First-principles data

With HSE06 on r²SCAN geometries, we obtain for an O atom (bonded to 4 Zn; 3.06 Å from the defect) at an O vacancy (charge +2; the missing O was bonded to 1 In, 1 Ga and 1 Zn; nearest metals Zn at 2.3 Å, In at 2.6 Å, Ga at 2.7 Å, Zn at 3.2 Å and In at 3.4 Å) in amorphous InGaZnO4 (remark: such values missed their lab check; a learned potential made the glass) a ¹⁷O C_Q of -2.64 MHz.